Calculated properties

r²SCAN run on monoclinic HfO2 (P21/c), interstitial F next to interstitial H, charge +1, C1 symmetry, local vibrational mode: the highest of 3, mainly a stretch of O-H finished: harmonic wavenumber = 3561 cm-1, ω_harm (defect H → D) = 2590 cm-1, ω_harm (¹⁶O→¹⁸O, one O at 0.97 Å from defect H) = 3550 cm-1
r2SCAN+rVV10 run on Si(001)-2×1 with H background coverage around the reaction site and one C surface atom at the nearest like site not bonded to that site, reaction Si2H6(g) → SiH3* + SiH3* (dissociative adsorption) at the two atoms of one dimer (bare Si and bare Si), 2.36 nm² simulation cell finished: ZPE contribution to the surface reaction barrier E_a, referenced to the adsorbed reactant = 0.00 eV, ΔZPE of the transition state relative to the separated reactants = 0.03 eV, zero-point vibrational energy (ZPVE) correction to the adsorption energy of the reactant before it reacts = 0.04 eV, change in zero-point energy from the separated reactants to the product = 0.04 eV
HSE06 on r2SCAN geometries run on a-In–Ga–Zn–O with cation ratio In:Ga:Zn = 4:2:3, O atom (bonded to 4 In; to 3 In without the defect; 2.76 Å from the defect) at interstitial H (charge -1; as H on metal; nearest metals In at 1.8 Å, Zn at 2.3 Å, In at 2.8 Å, Zn at 3.0 Å and Zn at 3.1 Å) (remark: such values missed their lab check; a learned potential made the glass; usually not the lowest form at this charge; the sign means little, as η is near 1) finished: ¹⁷O quadrupole coupling C_Q (eQV_zz/h) = -1.19 MHz
HSE06 run on zinc telluride (ZnTe), Cr_i center (remark: a lower state may be missing; the guest may have taken a host atom's site; this method missed its lab check) finished: lower end of the stable charge-state range = 0.00 e
r2SCAN with HSE06 band edges run on cubic diamond (carbon), Cd_C center (remark: not converged with the cell's size; the host's gap may be too narrow) finished: ε(−/2−) − E_v = 3.69 eV, E_c − ε(−/2−) = 1.61 eV
optB88-vdW//rev-vdW-DF2 run on the reaction CpH* → (Cp)* + H* on Ir(111) (remark: the same calculation in rev-vdW-DF2 missed its lab check) finished: reaction barrier measured from the adsorbed reactant = 0.70 eV, apparent activation barrier, referenced to the gas-phase reactant = -1.66 eV
PBEsol ΔSCF on r2SCAN+rVV10 geometries run on amorphous InGaZnO4 with 6.9 OH per nm², surface Ga atom (bonded to 4 O, and to F of the adsorbate; 1.8 Å below the adsorbate-free surface's top heavy atom) beside reacted NF3 (split into FNO (with O from the slab, with no bond to the surface), F (on Ga and Zn) and F (on Ga)), coverage 0.86 per nm² (remark: its lab check passed, but had no case like this; one small patch, and a learned potential made the glass; the surface is metastable, as it has a lower form; other products may be lower) finished: binding energy offset of the gallium 2p3/2 photoemission peak from the substrate's own peak = 0.90 eV
r2SCAN+rVV10 run on bare (110) face of molybdenum, reaction AlEt3 → AlEt2* + Et* (AlEt3 = triethylaluminium), 1.12 nm² periodic slab model finished: q_Bader of the reacting Al atom at the transition state = 2.02 e, q_Bader of the reacting C atom at the transition state = -0.47 e
HSE06 run on Si dangling bond back-bonded to two Si and one O near the interface of the Hf0.5Zr0.5O2/SiO2/Si(001) stack, depth 0.5 Å in the Si, lower (001) face against SiO2, interface 4 (remark: one site in one model; this method failed its lab check) finished: energy level above the valence band of silicon for a vertical change of charge state from +1 to 0 = 0.77 eV, structural relaxation energy after vertical charging, q = +1 to q = 0 = 0.52 eV, 1D configuration coordinate offset ΔQ, charge states +1/0 = 3.3 amu^½ Å
harmonic transition-state theory on RPBE//rev-vdW-DF2 run on SiH3SiH2SiH2* → SiH3SiH2* + SiH2* over the Si-terminated (011) facet of PtSi (b < a < c) finished: log10(k_f/s⁻¹) at 200 °C = 3.4, log10(k_f/s⁻¹) at 300 °C = 4.9, log10(k_f/s⁻¹) at 400 °C = 6.0, log₁₀(k_−1/s⁻¹), reverse step, per site with θ = 1 for each reacting adsorbate, T = 300 °C = 3.0
HSE06+D3(BJ)//r2SCAN+rVV10 run on Cu_4 on H-terminated Ge(100)-(2×1), one H per dimer atom, lowest-energy isomer identified, without surface reaction (remark: the same calculation in r2SCAN+rVV10 missed its lab check; an atom lies within the surface; may include a change of the surface itself; includes the cost of raising sunken adatoms to the surface; rests on an intact structure that is metastable against reacting with the surface; the flat form isn't level) finished: energy released per atom when isolated adatoms aggregate into the cluster (positive if exothermic) = 0.74 eV
rev-vdW-DF2 run on sulfur occupying one tungsten site in a single layer of 2H-WS2 in vacuum with both in-plane lattice constants reduced by 2% (remark: such values missed their lab check) finished: ε(+/0) − E_v = -0.05 eV, donor ionization energy (+/0) = 1.93 eV, absolute (+1/0) transition level (vacuum level = 0) = -5.90 eV, acceptor ionization energy (0/−) = 1.33 eV, E_c − ε(0/−) = 0.55 eV, absolute (0/-1) transition level (vacuum level = 0) = -4.52 eV
LC-ωPBE-D3(BJ)/SMD//B3LYP-D4 run on aqueous cleavage of the In-O bond of In(OH)2(H2O)-OSn(OH)3 (a cluster model of an oxide of In, Ga, Zn or Sn, such as IGZO or ITO) by oxalic acid, microsolvated by 3 extra waters, 1 mol/L etchant, metal binds the entering ligand first (remark: this method missed its lab check; the change with temperature is unreliable; the metal has fewer neighbors than in many solids, so may react far more easily than its film; the metal may hold too few waters; ωB97M-V's barriers on metals are below measured ones; forms with a further bridge, which can be much lower, were left out) finished: log10 k (Eyring, per bond, k in s⁻¹, 80 °C, 1 M etchant) = 5.4
HSE06 run on gallium nitride (GaN), V_Ga–Mn_Ga center, total magnetic moment 2 μB for q = -1 and 3 μB for q = -2 (remark: the spin is unsure; may be a broken-symmetry spin state; the carrier changes its orbital on the way; from an extrapolated curve; such barriers missed their lab check, and real ones can be far lower) finished: E_b,n (classical, CC diagram, q = -1 before capture) = 0.20 eV, classical thermal barrier for hole capture from the 1D configuration-coordinate model, starting charge state -2 = 0.83 eV
ωB97M-V/SMD//B3LYP-D4 with no outer waters and a literature proton hydration energy run on reaction [AsCl2(OH)] + Cl⁻ + H⁺ ⇌ [AsCl3] + H2O in aqueous solution (remark: not checked against measurements, and ωB97M-V/SMD's mean absolute error on binding constants is 8.1 log units) finished: common logarithm of the reaction equilibrium constant at 25 °C = -0.6, standard Gibbs free energy of reaction at 25 °C = 3.2 kJ/mol
r2SCAN+rVV10 on r2SCAN geometries run on an extra Cu atom in amorphous SiBCN with 8% H, charge +1, mean over cells (remark: not checked against measurements; the glass is a bond-switching model; the guest binds to a flaw of the glass in some cells; may be too low, as a lower state was found) finished: ΔE‡ for 10 Å migration from the lowest-energy site = 1.92 eV